Computed values

| crystal | space group | system | functional | remark | result |
|---|---|---|---|---|---|
| WMoO$_{6}$ | P4mm, #99 | -1% equibiaxial strain in (001) | PET-MAD-S 1.6 (machine-learned potential) | - | lowest optical-branch frequency at the BZ center (negative for an imaginary mode) -126.5 1/cm |
| RuVO$_{4}$ | Cmmm, #65 | - | SevenNet-0 (machine-learned potential) | doubtful: it relaxed to a cell whose proportions differ from the given one's by over 8% | lowest optical-branch frequency at the BZ center (negative for an imaginary mode) 75.50 1/cm |
| HfSn$_{3}$S$_{7}$Se | P3m1, #156 | - | PET-MAD-S 1.6+D3(BJ) (machine-learned potential) | - | lowest optical-branch frequency at the BZ center (negative for an imaginary mode) 14.68 1/cm |
| SnSi3 | Pmn21 | - | DFT-PBE | - | lowest optical-branch frequency at the BZ center (negative for an imaginary mode) 52.48 1/cm |
| rock-salt ScAs | Fm-3m | +1% biaxial strain in the (001) plane | PET-OMat-S (machine-learned potential) | - | lowest optical-branch frequency at the BZ center (negative for an imaginary mode) 203.1 1/cm |
| HgZnS$_{2}$ | Cm, #8 | - | Stillinger-Weber (force field) | - | lowest optical-branch frequency at the BZ center (negative for an imaginary mode) 55.10 1/cm |
| xenotime yttrium(III) phosphate | - | shear strain of +6.75% between the [100] and [001] directions | DFT (LDA) | - | lowest optical-branch frequency at the BZ center (negative for an imaginary mode) 78.15 1/cm |
| InAlSb$_{2}$ | R3m, #160 | shear strain of +2.25% between the [1$\bar{1}$00] and [0001] directions | DFT-r2SCAN | - | lowest optical-branch frequency at the BZ center (negative for an imaginary mode) 42.29 1/cm |
| MgS (magnesium monosulfide) | P6$_{3}$mc, #186 | - | DFT (LDA) | - | lowest optical-branch frequency at the BZ center (negative for an imaginary mode) 60.09 1/cm |
| SnSi$_{5}$ | Imm2, #44 | external pressure of 1 GPa | MACE-MPA-0 (machine-learned potential) | - | lowest optical-branch frequency at the BZ center (negative for an imaginary mode) 104.2 1/cm |
| wurtzite magnesium telluride | - | +2.4% biaxial strain in (11$\bar{2}$0), no Poisson relaxation | DFT-PBE | - | lowest optical-branch frequency at the BZ center (negative for an imaginary mode) 42.35 1/cm; one-third of the trace of the high-frequency dielectric tensor 5.491; zero-frequency electronic refractive index (directional average) 2.343 |
| CaFe$_{2}$P$_{2}$ | I4/mmm, #139 | - | PET-OMat-S (machine-learned potential) | - | lowest optical-branch frequency at the BZ center (negative for an imaginary mode) 193.1 1/cm |
| CuBr | Pa-3 | at 6 GPa | DFT-PBE | - | lowest optical-branch frequency at the BZ center (negative for an imaginary mode) 35.41 1/cm |
| Al$_{2}$SeS | P$\bar{6}$m2, #187 | - | PET-OMAD-S+D3(BJ) (machine-learned potential) | - | lowest optical-branch frequency at the BZ center (negative for an imaginary mode) -92.03 1/cm |
| β-quartz silicon(IV) oxide | - | +1.5% biaxial strain in (0001), no Poisson relaxation | non-SCC DFTB (tight binding) | - | lowest optical-branch frequency at the BZ center (negative for an imaginary mode) 67.56 1/cm |
| FeSi-type cobalt monogermanide | - | external pressure of 4 GPa | DFT (LDA) | - | lowest optical-branch frequency at the BZ center (negative for an imaginary mode) 150.4 1/cm |
| beta-silver monoiodide | P6$_{3}$mc, #186 | - | DFT-PBEsol | - | lowest optical-branch frequency at the BZ center (negative for an imaginary mode) 19.29 1/cm |
| NiSi$_{2}$ (nickel disilicide) | Fm$\bar{3}$m, #225 | +1.2% strain applied along the [001] axis | MACE-MPA-0 (machine-learned potential) | - | lowest optical-branch frequency at the BZ center (negative for an imaginary mode) 258.4 1/cm |
| rock-salt TiN | Fm-3m | +3% uniaxial strain along [001], other dimensions held | DFT-PBEsol | - | lowest optical-branch frequency at the BZ center (negative for an imaginary mode) 444.7 1/cm |
| HfSiC$_{2}$ | R3m, #160 | external pressure of 6 GPa | DFT-PBE | - | lowest optical-branch frequency at the BZ center (negative for an imaginary mode) 123.2 1/cm |
| AuI (aurous iodide) | P4$_{2}$/ncm, #138 | +4.5% equibiaxial strain in (001) | PBE+D3(BJ) | - | lowest optical-branch frequency at the BZ center (negative for an imaginary mode) 20.79 1/cm; one-third of the trace of the high-frequency dielectric tensor 6.716; zero-frequency electronic refractive index (directional average) 2.591 |
| NaSi$_{2}$ | P4$_{1}$32, #213 | - | PET-OMat-S (machine-learned potential) | - | lowest optical-branch frequency at the BZ center (negative for an imaginary mode) 85.58 1/cm |
| TaNb$_{3}$As$_{2}$P$_{2}$ | Cm, #8 | -2.4% strain applied along the [010] axis | PET-OMat-S (machine-learned potential) | - | lowest optical-branch frequency at the BZ center (negative for an imaginary mode) 119.5 1/cm |
| anti-NiAs-type niobium(III) nitride | - | +1% equibiaxial strain in (0001) | DFT-r2SCAN | - | lowest optical-branch frequency at the BZ center (negative for an imaginary mode) 165.3 1/cm |